| Crystal | System | Theory | Dipole moment (1.3 Å apart) [D] | Dipole moment (1.4 Å apart) [D] | Dipole moment (1.5 Å apart) [D] | Dipole moment (1.6 Å apart) [D] | Dipole moment (1.8 Å apart) [D] | Dipole moment (2 Å apart) [D] |
|---|---|---|---|---|---|---|---|---|
| isolated neutral Mn–I atom pair | lowest electronic state found, positive when I carries the partial positive charge | scalar-relativistic r2SCAN | -0.47 | -1.47 | -1.83 | -2.05 | -2.33 | -2.39 |